Calculated properties

[PBE] Nb3AsP2 (Cm), Cm order with 42% unlike pairs (remark: doubtful: it includes the strain energy of another functional's geometry): ΔE relative to the Cm ordered structure (25% unlike pairs) = 4.301 meV per atom